film of P6̄2m CaAgAs(0001) on Immm Sr₂PdO₃(001) / r2SCAN+rVV10 / W_sep: 0.63 J/m2 / d_min (film–substrate): 2.27 Å / interface dipole potential: 0.40 eV
PtSn4 on Ge(110) / r2SCAN with HSE06 band edges (remark: this method failed its lab check) / electron injection barrier: 0.70 eV / hole injection barrier: -0.04 eV
P63/mmc Hf(0001) on I-4 ZnGa2Se4(100) / r2SCAN+rVV10 / d_min (film–substrate): 2.58 Å / interface dipole potential: -0.88 eV
Cmc2₁ Rb₂Se₃(010)/I4/mmm Ba₄As₂O(001) heterostructure / r2SCAN+rVV10 with HSE06 band edges / valence band offset of Rb₂Se₃ with respect to Ba₄As₂O: -1.28 eV / conduction band offset of Rb₂Se₃ with respect to Ba₄As₂O: -0.86 eV
C2/m CuAl(11-2) on P63/mmc WS2(0001) / r2SCAN+rVV10 with HSE06 band edges (remark: this method failed a lab check: a barrier's change between two metals on one substrate) / electron injection barrier: 0.48 eV / hole injection barrier: 1.03 eV
film of P4/mmm PdHg(110) on Fm3̄m Rh(110) / r2SCAN+rVV10 / W_sep: 3.03 J/m2 / d_min (film–substrate): 2.52 Å / CPD: -0.10 eV
Zn on amorphous HfO2 / r2SCAN meta-GGA (remark: a learned potential made the glass) / workfunction of the detached gate metal: 4.160 eV / W_sep (unrelaxed): 0.869 J/m2
HfSe3 on In2Se3-oct / r2SCAN+rVV10 with HSE06 band edges (remark: unreliable, as it has next to no gap; this method failed a lab check: barrier for holes) / valence band offset of In₂Se₃-oct with respect to HfSe₃: -0.972 eV